When S replacing N (SN) (site 3 of 4) in Hf6ZrN7 (hafnium zirconium nitride) (C2/m) (1-in-21 replacement) is calculated with DFT-r2SCAN, the cell length a is 5.591 Å, the lattice constant b is 3.228 Å, the c-axis lattice parameter is 18.60 Å, the mean dopant–neighbour distance over the 6 closest atoms is 2.498 Å and the relative change in mean atomic volume is 2.311 %.
We ran DFT-r2SCAN on Bi replacing Sn (BiSn) (next to 2 Ag, 6 Cu and 4 Ni) in Ni4AgCu4Sn3 intermetallic (Cm) (1-in-9 replacement) and found that its cell length a is 13.85 Å, its lattice constant b is 3.753 Å, its c-axis lattice parameter is 7.814 Å, its mean dopant–neighbour distance over the 12 closest atoms is 2.780 Å and its relative change in mean atomic volume is 1.229 %.
We ran DFT-r2SCAN on Cd replacing Ga (CdGa) (site 1 of 4) in Ga4InNAs4 (R3m) (1-in-16 replacement) and found that its cell length a is 3.919 Å, its c-axis lattice parameter is 48.31 Å, its mean dopant–neighbour distance over the 4 closest atoms is 2.551 Å and its relative change in mean atomic volume is 1.025 %.
When Cd substituting for Al (14-fold site) in ScTiNi4Al2 (P4/mmm) (1 in 8) is calculated with DFT-r2SCAN, the cell length a is 4.195 Å, the c-axis lattice parameter is 5.995 Å, the mean dopant–neighbour distance over the 14 closest atoms is 2.833 Å and the relative change in mean atomic volume is 1.177 %.
When MgY2Sn9 intermetallic (P4/mmm) is calculated with DFT-r2SCAN, the cell length a is 4.628 Å and the c-axis lattice parameter is 14.43 Å.
When Zn replacing Ga (ZnGa) (site 2 of 2) in BaGa4O7 (barium gallium oxide) (Pmn21) (1-in-16 replacement) is calculated with DFT-r2SCAN, the cell length a is 13.09 Å, the lattice constant b is 5.239 Å, the c-axis lattice parameter is 4.987 Å, the mean dopant–neighbour distance over the 4 closest atoms is 1.916 Å and the relative change in mean atomic volume is -0.089 %.
We ran DFT-r2SCAN on Cl replacing Te (ClTe) (site 1 of 2) in Bi3Sc8AsTe4 (R-3m) (1-in-8 replacement) and found that its cell length a is 8.338 Å, its c-axis lattice parameter is 20.39 Å, its mean dopant–neighbour distance over the 6 closest atoms is 3.310 Å and its relative change in mean atomic volume is 0.224 %.
When RuPtAl2 intermetallic (P4/mmm) is calculated with DFT-r2SCAN, the cell length a is 4.176 Å and the c-axis lattice parameter is 3.121 Å.